compound  symmetry  case  method  remark  result
monoclinic Hf2ZrSnS8 (hafnium zirconium tin sulfide)  C2/m  2D slab, 2 layers  LDA  -  hole conductivity effective mass (directional harmonic mean) 0.314 m_e
RhAgAuZn3  I4/mmm  -  rev-vdW-DF2  doubtful: it includes the strain energy of another functional's geometry  mixing energy relative to RhAu2Zn3 and RhAg2Zn3 in the P4/mmm structure -14.62 meV/atom
monoclinic Sr6ZnIn intermetallic  C2/m  Sr(In)^0, 32-atom cell, from the pure elements  r2SCAN  -  E_f 2.2 eV
tetragonal Sr2AuAg3Al4 intermetallic  P-4m2  He(i)^0, 30-atom cell  TASK  -  density of electronic states g(E) within roughly 0.4 eV on either side of the Fermi level 0.384 states/eV per atom
monoclinic MgY3Rh8 intermetallic  Cm  -  r2SCAN  -  density of electronic states g(E) within roughly 0.4 eV on either side of the Fermi level 0.740 states/eV per atom
tetragonal ordered LiAl0.75Ga0.25Se2  I-4m2  -  HSE06  -  calculated band gap 2.6 eV
monoclinic As4 Ba3 Si2  C2/c  Sb(As) (next to 2 Si), 1 in 16  HSE06  -  calculated maximum bandgap in the neighbourhood of the Fermi energy 1.349 eV; calculated HOMO-LUMO gap 1.349 eV
MgCd2Zn3Te6  Pm  neutral Te vacancy (site 2 of 6), 24-atom cell, from the pure elements  r2SCAN  -  E_f 3.3 eV
tetragonal LuAgTe2 (lutetium silver telluride)  P-421m  (100) facet, 6.9 Å film  HISS  -  calculated direct band gap 2.452 eV
Cd4SSeTe2  P-4m2  neutral Se vacancy, 32-atom cell  WC  -  calculated maximum bandgap in the neighbourhood of the Fermi energy 0.978 eV; calculated HOMO-LUMO gap 0.978 eV
trigonal InGaTe (indium gallium telluride)  P3m1  (11-20) facet, 4.2 Å film  PBEsol  doubtful: the gap is so narrow that the bands may be crossed or inverted  calculated direct band gap 0.474 eV
orthorhombic ordered In0.5Al0.5S(010) surface  Ima2  18.0 Å film  PBEsol  -  CBM depth below vacuum 3.9 eV
tetragonal Cl2 F4 Lu1 Y1  I4/mmm  -  r2SCAN  -  volume 24 A^3/atom
rhombohedral CeGaO3 (cerium gallium oxide)  R-3c  -  SevenNet-l3i5 (machine-learned potential)  -  volume 12 A^3/atom
L21 TiCo2Al  -  Re(Ti), 1 in 8  PET-OMat-S (machine-learned potential)  -  substitution energy E_sub 1.7 eV
monoclinic Pt4CuSn intermetallic  C2/m  (100) facet, 8.8 Å film  HSE06  -  vacuum work function 5.1 eV
orthorhombic Sc5Fe2Cu intermetallic  Fmmm  Sc(Cu)^0, 32-atom cell  r2SCAN  -  density of electronic states g(E) within roughly 0.4 eV on either side of the Fermi level 1.004 states/eV per atom; spin polarization around the Fermi energy -21.05 %; total spin magnetic moment of the cell 9.353 Bohr magnetons; largest local magnetic moment (spin contribution) 2.368 Bohr magnetons
scheelite-type SrMoO4  I41/a  Sc substituting for Sr, 1 in 4  r2SCAN  -  substitution energy E_sub 1.4 eV
Ti2CoGa  P4/mmm  (110) surface, 9.8 Å film  PBEsol  -  vacuum work function 4.2 eV
TiTa2Mo3  P4/mmm  neutral Mo vacancy (next to 8 Ta), 24-atom cell  mBEEF  -  density of electronic states g(E) within roughly 0.4 eV on either side of the Fermi level 1.148 states/eV per atom
tetragonal CrBr2 (chromium bromide)  P42/mnm  (001) facet, 3.7 Å film  HISS  -  E_vac − E_VBM 7.4 eV
orthorhombic NaO (sodium oxide)  Cmce  (110) facet, 8.6 Å film  r2SCAN  -  E_vac − E_VBM 3.4 eV
monoclinic ordered Mg0.4Cd0.6Se  Cm  As(Se) (site 1 of 5), 1 in 15  HISS  -  calculated maximum bandgap in the neighbourhood of the Fermi energy 1.082 eV; calculated HOMO-LUMO gap 0.985 eV; total spin magnetic moment of the cell 1 Bohr magnetons; largest local magnetic moment (spin contribution) 0.398 Bohr magnetons
hexagonal LaRhIn intermetallic  P-62m  -  r2SCAN  -  density of electronic states g(E) within roughly 0.2 eV on either side of the Fermi level 0.710 states/eV per atom
trigonal Ba3ScIr2O9 (barium scandium iridium oxide)  P-3m1  Y(Ba) (site 1 of 2), 1 in 6  MS-PBEl  -  density of electronic states g(E) within roughly 0.4 eV on either side of the Fermi level 0.400 states/eV per atom; spin polarization around the Fermi energy -48.67 %; total spin magnetic moment of the cell 4.997 Bohr magnetons; largest local magnetic moment (spin contribution) 0.912 Bohr magnetons
cubic Mn2FeAs (manganese iron arsenide)  F-43m  V(Mn)^0 (next to 4 Fe and 4 Mn), 32-atom cell  optB88-vdW  doubtful  density of electronic states g(E) within roughly 0.4 eV on either side of the Fermi level 0.700 states/eV per atom; spin polarization around the Fermi energy 61.04 %; total spin magnetic moment of the cell 16.98 Bohr magnetons; largest local magnetic moment (spin contribution) 2.493 Bohr magnetons
CoAgAl  I4mm  (100) surface, 8.7 Å film  PBEsol  -  vacuum work function 4.2 eV
monoclinic Hf1 O7 Si2 Sn1  C2  -  HSE06  -  unit-cell edge length a 7.015 Å; lattice parameter b 8.720 Å; length of lattice vector c 4.663 Å; β (conventional cell) 100.7 °
Ca2HgI4  R-3m  neutral Ca vacancy, 28-atom cell, from the pure elements  HSE06  doubtful: it includes the strain energy of another functional's geometry  E_f 5.2 eV
tetragonal Ru2CoNiAl4 intermetallic  P4/mmm  V(Co)^0, 32-atom cell  r2SCAN  -  mean outward NN displacement Δr around the defect -0.008 Å; largest displacement of a host atom 0.017 Å
tetragonal AgGa2Se4 (silver gallium selenide)  P-42m  Au(Ag), 1 in 4  r2SCAN  -  substitution energy E_sub 0.4 eV
orthorhombic S1 Sc2 Se2  Immm  As(Se), 10% As  HSE12s  doubtful: the cell isn't fully relaxed  calculated maximum bandgap in the neighbourhood of the Fermi energy 0.509 eV; calculated HOMO-LUMO gap 0.509 eV; total spin magnetic moment of the cell 1 Bohr magnetons; largest local magnetic moment (spin contribution) 0.442 Bohr magnetons